| Crystal | Space group | Case | Theory | Remark | Base-10 logarithm of the solid solubility of nitrogen at 100 °C in atoms per matrix atom | Base-10 logarithm of the solid solubility of nitrogen at 400 °C in atoms per matrix atom | Base-10 logarithm of the solid solubility of nitrogen at 800 °C in atoms per matrix atom |
|---|---|---|---|---|---|---|---|
| NiSi₂ | Fm3̄m | N at an interstitial site (Nᵢ), NH₃ and H₂ partial pressures of 1 bar each, compound formation neglected | r²SCAN+rVV10 on rescaled r²SCAN geometries | not checked against measurements | -26.8 | -13.9 | -7.7 |
| TiC | Fm3̄m | N at an interstitial site (Nᵢ), N kicks out one C and occupies its site, NH₃ and H₂ partial pressures of 1 bar each, neglecting compound formation | PBEsol on rescaled r²SCAN geometries | not checked against measurements; the lowest interstitial has a host atom off its site, which may take a high barrier to reach; in the undisturbed crystal it would dissolve less, bind to vacancies much more strongly and perhaps move faster | -19.4 | -9.7 | -5.0 |